Computed values

With DFT-PBE, we obtain for an Al_{Pb} center (next to 5 S and 1 Se) in ordered PbS₀.₇₅Se₀.₂₅ in #65 (biaxially strained by +1.5% in the (001) plane ({110} in cubic notation), 25% replaced by aluminum) a computed E_LUMO − E_HOMO of 0.000 eV.
With DFT-PBEsol, we obtain for the (11-20) surface of MgGeN2 in P3m1 (9.6 Å film) an avg. NN distance r_NN of 1.855 Å, a z_max − z_min of the slab's atomic positions of 8.546 Å and a shortest interatomic contact of 1.728 Å.
With DFT (r2SCAN), we obtain for ordered Mg₀.₂Zn₀.₈O(1 1 0) in #139 (thickness t = 6.4 Å) an avg. NN distance r_NN of 2.109 Å, a z_max − z_min of the slab's atomic positions of 4.306 Å and a shortest interatomic contact of 2.078 Å.
With DFT-PBE, we obtain for Al₂Cu(10-10) in #164 (thickness t = 10.0 Å) an avg. NN distance r_NN of 2.511 Å, a z_max − z_min of the slab's atomic positions of 8.771 Å and a shortest interatomic contact of 2.485 Å.
With DFT-PBE, we obtain for the (11-20) surface of Al2O3 in R-3 (7.2 Å film) an ionisation energy of 7.34 eV.
Calculations on a Mn_{Sc} center (site 1 of 2) in O₆PbSc₂Sn in #146 (sublattice concentration 1/6) with DFT-PBE (remark: doubtful: it includes the strain energy of another functional's geometry) yield a substitution energy of 5.60 eV.
With DFT (r2SCAN), we obtain for CFO₃RbSr(11-20) in #187 (thickness t = 10.5 Å) an ionisation energy of 5.53 eV.
With HSE06@PBE, we obtain for a slab cut parallel to the (100) plane of Al₂As₃Ga (thickness ≈ 10 Å, indexed as {110} in the underlying cubic cell, P substituted for the outermost As) an ionisation energy of 5.73 eV.
Calculations on BiSeTeTl(11-20) in #160 (thickness t = 8.7 Å) with PBE0@PBE yield a computed lowest direct bandgap of 2.176 eV.
With DFT-PBE, we obtain for ordered Al₁.₅In₀.₅O₃ in #7 a mean interatomic distance between indium and its 6 nearest neighbouring atoms of 2.220 Å and a mean interatomic distance between aluminum and its 6 nearest neighbouring atoms of 1.959 Å.
With DFT-PBEsol, we obtain for a Sc_{Al} center in aluminium nitride (sublattice concentration 1/18) a unit-cell edge length a of 3.138 Å, a c of 4.996 Å, an average distance from the dopant site to its 4 nearest neighbors of 2.046 Å and a per-atom volume change ΔV/V_0 of 1.802 %.
With vdW-DF, we obtain for MoS₂Te₂W in #6 (remark: doubtful: it relaxed to a cell whose proportions differ from the given one's by over 8%) a N(E) within ~0.4 eV of E_F of 0.328 states/eV per atom.